First-principles data

Formula & Space group & Theory & Calculated least direct gap [eV] & Calculated band gap with spin-orbit coupling [eV] & Calculated least direct gap with spin-orbit coupling [eV] \\
\hline
RbSbOSe & #9 & HSE06 & 2.82 & 2.60 & 2.76 \\